(111)-oriented AuZn surface in P213 by r2SCAN meta-GGA => surface energy γ 1.05 J/m2
Li5SbTe in I41md, (213) surface by r2SCAN+rVV10 => surface energy γ 0.58 J/m2
(10-1)-oriented NaNi4O8 surface in C2/m by r2SCAN meta-GGA => surface energy γ 1.14 J/m2
(130)-oriented magnesium carbodiimide surface in C2/m by r2SCAN+rVV10 => surface energy γ 0.65 J/m2